Fe2SnGe (P4/nmm); r2SCAN meta-GGA (remark: the magnetic order is undecided); largest atomic moment 2.80 μB; magnetisation 0.00 T; size of the spin polarisation at Fermi level 0.00 %; lead of parallel spins over the best other order 0.0 meV per magnetic atom
monoclinic KLiO₂ (C2/m); r2SCAN meta-GGA; theoretical least direct gap 3.06 eV
cubic Mg₃RhO₆ (Ia-3); r2SCAN meta-GGA; largest atomic moment 1.17 μB; magnetisation 0.00 T; lead of parallel spins over the best other order -22 meV per magnetic atom
tetragonal Ti₂RuO₆ (P-42₁m); r2SCAN+U; volume 11 Å³ per atom
Bi2FeO5 (P-1); r2SCAN+U+rVV10; theoretical least direct gap 1.02 eV
monoclinic ScRuTe₃ (P2₁/m), no spin; r2SCAN+rVV10; formation energy -0.8 eV per atom
tetragonal AgAs₃ (I-42d), (101) face; r2SCAN+rVV10; surface energy 0.4 J/m²
Sn2RuSe6 (P21/m); r2SCAN+rVV10; density 6.20 g/cm³; energy above competing phases 59 meV/atom; cohesive energy 3.73 eV/atom